First-principles data

We ran DFT-r2SCAN on the (10-10) surface of Al2S3 (aluminium sulphide) [R-3c] (3.5 Å film) and found that its electron affinity χ is 3.07 eV.